CdPbF6 (space group R-3), +3% (0001) biaxial strain by OFR2 -> calculated band gap Eg 2.4 eV
Au2Ga2Se3Te (space group C2) by r²SCAN0 -> calculated band gap Eg 1.8 eV